{"formula": "Mo₂Co₃Si₄ (1 0 0) surface", "sg": "Imm2", "case": "7.7-Å-thick slab", "xc": "WC", "calculated VBM–CBM gap [eV]": 0.00}
{"formula": "Sc₄RhPt₂Zn (101̄0) surface", "sg": "R3̄m", "case": "5.3-Å-thick slab", "xc": "DFT-HSE06", "calculated VBM–CBM gap [eV]": 0.00}